compound, symmetry, system, method, result
PtNO2F6, "Cmmm, no. 65", at 3 GPa, optPBE-vdW, total magnetic moment per atom 0.10 μ_B/atom
MgZnIn4O8, "F-43m, no. 216", -2.25% uniaxial strain along [111], HSE06, theoretical minimum vertical band gap 3.262 eV
Rb3TaSeTe3, "R3m, no. 160", on the lattice of K3TaSeTe3, N12, one-third of the trace of the high-frequency dielectric tensor 5.005; orientationally averaged refractive index in the long-wavelength limit 2.237
Hf2Ge, "I4/mcm, no. 140", -0.5% uniaxial strain along [110], OFR2, atomic volume 18.7 Å³ per atom